Crystal & Symmetry & Functional & Result \\
\hline
TiV₃N₄ & Pm-3m & r2SCAN meta-GGA & B0 281 GPa \\
Na₅CoO₂(CO₃) & P2 & r²SCAN+U & volume per atom 15.0 A^3/atom \\
C2H6NO4RbS2 & P21/c & r²SCAN+rVV10 & energy above hull (E_hull) 210 meV/atom; cohesive energy 4.02 eV per atom; calculated density 2.27 g/cm³ \\
Ca₂Cu(PO₄)₂ & P-1 & r²SCAN+U & avg. Bader vol. (Ca) 12.4 Å^3; avg. Bader vol. (Cu) 11.4 Å^3; avg. Bader vol. (P) 2.7 Å^3; avg. Bader vol. (O) 15.6 Å^3 \\
ZnTiAs₂O₆ & Pm & r2SCAN meta-GGA & energy above hull (E_hull) 75 meV/atom; cohesive energy 4.80 eV per atom; calculated density 4.38 g/cm³ \\
Nd₄MgRu & F-43m & r2SCAN meta-GGA & Ru NQCC (absolute value) 74.8 MHz; highest Ru NQR frequency 22.4 MHz \\
C₇H₁₁MnN₅O₇ & P-1 & r²SCAN+rVV10 & effective mass of electrons 47.00 m_e \\
CaAg₂Au₂ & I4/mmm & r2SCAN meta-GGA & elastic constant C11 83.3 GPa; elastic constant C12 77.2 GPa; elastic constant C13 70.0 GPa; elastic constant C33 136 GPa; elastic constant C44 24.6 GPa; elastic constant C66 37.3 GPa \\
ordered AlSb₀.₂₅As₀.₇₅ & P-43m & r²SCAN+rVV10 & band gap pressure coefficient -10.3 meV/GPa; calculated volumetric deformation potential of the energy gap 0.73 eV; calculated dE_g^dir/d ln V 0.73 eV; bulk modulus 71.1 GPa \\
TaNi₇As₂ & I4/mmm & r2SCAN meta-GGA & number of 5d electrons per tantalum atom in filled states 4.1; mean energy of the filled tantalum 5d states measured from the Fermi level -3.93 eV; number of 3d electrons per nickel atom in filled states 8.8; mean energy of the filled nickel 3d states measured from the Fermi level -2.60 eV; number of 4s electrons per arsenic atom in filled states 1.6; mean energy of the filled arsenic 4s states measured from the Fermi level -12.84 eV \\
RbLi₄Ag₃F₁₂ & Im-3 & r2SCAN meta-GGA & imaginary part of the interband dielectric function at 3 eV 0.86; imaginary part of the interband dielectric function at 5 eV 0.51 \\
BaMnFeF7 & P21/c & r²SCAN+U & B0 58 GPa \\